Compound  Space group  Theory  Vzz(Cu) [×10²¹ V/m²]  Quadrupole asymmetry parameter for copper  Absolute value of eQV_zz/h at the copper nucleus [MHz]  Cu NQR frequency ν_NQR (highest line) [MHz]  Vzz(Ag) [×10²¹ V/m²]  Quadrupole asymmetry parameter for silver
intermetallic CuAgGa  C2/m, No. 12  r²SCAN  -0.99  0.41  5.26  2.70  -3.87  0.54